DFT results

Task: estimate the HSE06-D3(BJ)//r²SCAN+rVV10 result for tetrakis(dimethylamido)hafnium adsorbed on a full inhibitor layer of p-toluidine (bound by toluidine + OH* → C7H8N* + H2O; 4.2 per nm²) on amorphous HfO₂ with 6.7 OH/nm² (A = 1.19 nm² per cell) (remark: not checked against measurements; one patch of a glass that a learned potential made).
Answer: ΔE_ads for the molecularly adsorbed state (negative = stable) -0.71 eV

Q: What does transition-state theory on HSE06-D3(BJ)//r²SCAN+rVV10 give for H2 adsorbed on Ru(EtCp)(NC4H4)-exposed amorphous SiO₂ (4.1 OH·nm⁻²) carrying O-Ru(EtCp)* from reaction with O-H*, with pyrrole released (A = 1.45 nm² per cell) (remark: not checked against measurements; one patch of a glass that a learned potential made; the precursor's own reaction is doubtful; the slab has a lower form)?
A: The Arrhenius activation energy for molecular desorption (250 °C) is 0.34 eV, the decadic logarithm of the molecular desorption rate constant in s⁻¹ at 150 °C is 11.2, the decadic logarithm of the molecular desorption rate constant in s⁻¹ at 250 °C is 11.9, the decadic logarithm of the molecular desorption rate constant in s⁻¹ at 350 °C is 12.5 and the decadic logarithm of the molecular desorption rate constant in s⁻¹ at 450 °C is 12.8.

Q: What does transition-state theory on optB88-vdW//r²SCAN+rVV10 give for the reaction Hf(NMe2)4 → Hf(NMe2)3* + NMe2* (Hf(NMe2)4 = tetrakis(dimethylamido)hafnium) at a full inhibitor layer of (dimethylamino)dimethyl(3,3,3-trifluoropropyl)silane (bound by SiMe2(C2H4CF3)(NMe2) → SiC6H13NF3* + CH3*; 1.3 per nm²) on bare W(110) surface (A = 1.48 nm², P = 10 Pa) (remark: not checked against measurements; an unconfirmed saddle; the inhibitors move aside, over an unknown barrier; with estimated vibrations)?
A: The log10(k/s⁻¹) from the adsorbed state at 250 °C is -2.0.

Q: What does HSE06-D3(BJ)//r²SCAN+rVV10 give for the reaction N-H* + Ru(dmpd)2 → N-Ru(dmpd)* + Hdmpd (Ru(dmpd)2 = bis(2,4-dimethylpentadienyl)ruthenium) on amorphous Si₃N₄ with surface densities of 4.3 NH₂ and 4.3 NH per nm² (A = 1.16 nm² per cell) (remark: not checked against measurements; its edge-sharing tetrahedra may be unusually reactive; one patch of a glass that a learned potential made; the slab has a lower form)?
A: The overall reaction energy, separated reactants to separated products (annealed surface) is 0.46 eV.